Calculated properties

C4H12Cl2CoN20 (space group P4nc), 16 GPa
functional: DD-RSH-CAM
calculated E_gap: 5.27 eV

Y4Pt3Ga intermetallic (space group Pmm2), biaxially strained by -2% in the (001) plane
functional: r²SCAN
longest Ga–neighbour distance in the first coordination sphere: 3.169 angstrom
ε_⊥ (normal to the (001) plane): 2.360 %

TaPt3Se8 (space group C2/m), at 4 GPa
functional: HSE06+D3(BJ)
volume: 19.1 Å³ per atom

NbIr2 intermetallic (space group C2/m)
functional: GGA-PBEsol
remark: without LO-TO splitting
ω_max(Γ): 239 cm⁻¹